Formula, Case, Method, Longest Si-H bond length [Å], Si-Si distance [Å]
gaseous Si2H5(NiPr2), name: (diisopropylamino)disilane, ωB97X-D3(BJ), 1.492, 2.340